Simulation summary

| Formula | Symmetry | Case | experiment | Theory | Remark | Result |
|---|---|---|---|---|---|---|
| CoIr6Al | P4/mmm, no. 123 | (112) surface plane | - | r2SCAN meta-GGA | on (112), O next to Al, H to Ir | barrier to splitting gaseous H2O in r2SCAN 0.05 eV; barrier to splitting adsorbed H2O in r2SCAN 0.58 eV; transition-state energy for splitting H2O in r2SCAN 0.05 eV |
| MgMo3S4 | P1, no. 1 | - | - | r2SCAN+rVV10 | - | bulk modulus 86 GPa |
| CsRbLiPO4 | Pnma | - | - | r2SCAN meta-GGA | - | net magnetic moment 0.0 μB/atom |
| Tl2WO6 | P2/c, no. 13 | - | - | HSE06 hybrid DFT | - | net magnetic moment 0.0 μB/atom |
| Sr2Nb7O10 | I4/mmm, no. 139 | - | - | r2SCAN meta-GGA | - | net magnetic moment 0.0 μB/atom |
| Cs6Rb8Si4Te3F24 | R-3m, no. 166 | - | - | r2SCAN meta-GGA | - | density 3.56 g/cm³; energy above competing phases 12 meV/atom; cohesive energy 4.23 eV/atom |
| BaZr4Tc3Sb | I4/mmm, no. 139 | - | - | r2SCAN meta-GGA | - | surface energy of the lowest termination of the easiest face 0.23 J/m²; work function of the lowest termination of the easiest face 1.89 eV |
| CdTe (cadmium(II) telluride) | - | - | density = 5.87 g/cm³ (zincblende), cohesive energy = 2.08 eV per atom (zincblende) | r2SCAN meta-GGA | - | density 5.66 g/cm³; energy above competing phases -336 meV/atom; cohesive energy 2.24 eV/atom |
| BaLaMgWO5N | P1, no. 1 | (010) surface plane | - | r2SCAN meta-GGA | - | surface energy 1.3 J/m2 |
| SrCO3·H2O | Cmcm, no. 63 | - | - | r2SCAN+rVV10 | - | theoretical least direct gap 4.57 eV |
| Ga8O11F2 | C2/m, no. 12 | - | - | HSE06 hybrid DFT | - | theoretical band gap 4.3 eV |
| SiB6CP6 | R3m, no. 160 | - | - | r2SCAN+rVV10 | - | density 3.01 g/cm³; energy above competing phases 49 meV/atom; cohesive energy 5.54 eV/atom |
| LaSeF (lanthanum fluoroselenide) | P63/mmc, no. 194 | - | - | the study of doping limits (r2SCAN, against HSE06's band edges) | - | p-type doping limit above the valence-band top 0.87 eV; n-type doping limit below the conduction-band bottom -1.06 eV |
| MgTe (magnesium telluride) | P3m1, no. 156 | - | - | r2SCAN+rVV10 | - | shear modulus 11 GPa; Young's modulus 30 GPa |
| CrSe2 | Fd-3m | - | - | r2SCAN+rVV10 | - | largest atomic moment 2.67 μB; magnetisation 0.44 T; size of the spin polarisation at Fermi level 58 %; lead of parallel spins over the best other order 31 meV per magnetic atom |
| RuTeS | P213, no. 198 | (100) surface plane | - | r2SCAN+rVV10 | - | ionization energy 5.1 eV |
| Ta2SiTe2Se2 | P21/c, no. 14 | - | - | r2SCAN+rVV10 | - | density 7.79 g/cm³; energy above competing phases 26 meV/atom; cohesive energy 5.13 eV/atom |
| MgCN2 (magnesium carbodiimide) | R-3m, no. 166 | - | - | a calculation of effective masses (r2SCAN on HSE06's structure, without spin-orbit coupling) | - | distance from the electrons' edge to the other spin's 0.00 eV; electrons' distance to the next band at their edge 3.38 eV; holes' least distance to the next band, among the states near their edge 0.00 eV; hole mass in the lightest direction 1.43 mₑ; hole mass in the heaviest direction 1.69 mₑ; distance from the holes' edge to the other spin's 0.00 eV |
| MgCdBe2S4 | Pc, no. 7 | - | - | r2SCAN meta-GGA | - | volume 19 Å³/atom |
| Re4OsC2 | P63/mmc, no. 194 | - | - | r2SCAN meta-GGA | - | density 19.13 g/cm³; energy above competing phases 18 meV/atom; cohesive energy 7.71 eV/atom; states at Fermi level 0.28 per eV per atom |
| LiLa3SiS7 | P63, no. 173 | (10-11) surface plane | - | r2SCAN meta-GGA | - | surface energy 0.8 J/m2 |
| K2VSbSeS4 | Pnma | - | - | an optimally tuned hybrid (PBE-based) | - | tuned share of exact exchange at short range 36.0 %; spread of the Wannier function that it's tuned on 2.49 Å² |
| Zn4(NH2)(OH)2F5 | Pm, no. 6 | - | - | derived from HSE06, and from the study of self-trapping (r2SCAN+rVV10, with the carrier's self-interaction removed), with any spin-orbit correction | - | theoretical band gap, with any spin-orbit shift, less the depth of the self-trapped hole's level 2.76 eV |
| Hg4Cd30Te | P1, no. 1 | - | - | r2SCAN+rVV10 | - | net magnetic moment 0.0 μB/atom |
| Mg3HgAl4Se10 | C2, no. 5 | - | - | r2SCAN meta-GGA | - | net magnetic moment 0.0 μB/atom |
| CuSc15O16(SeO3)8 | P1, no. 1 | - | - | r2SCAN meta-GGA | - | volume 13 Å³/atom |
| Sr3SiO5 (strontium oxyorthosilicate) | P4/ncc, no. 130 | (111) surface plane | - | r2SCAN meta-GGA | - | surface energy 1.1 J/m2 |
| kieserite-type MgSeO4·H2O | C2/c | - | - | DFT (PBEsol) | - | volume 11 Å³/atom |
| V2O5 (divanadium pentoxide) | P42/mbc, no. 135 | (111) surface plane | - | r2SCAN meta-GGA | - | adsorption energy of whole CH4 in r2SCAN -0.08 eV |
| MnBe2P2 | Pnnm, no. 58 | - | - | HSE06 hybrid DFT | - | theoretical least direct gap 0.84 eV |
| NaCaIr2O6 | Pmmn, no. 59 | - | - | r2SCAN meta-GGA | - | density 8.01 g/cm³; energy above competing phases 22 meV/atom; cohesive energy 4.99 eV/atom; states at Fermi level 0.33 per eV per atom |
| Ge2ClF3 | P213, no. 198 | - | - | HSE06 hybrid DFT | - | theoretical band gap 5.0 eV |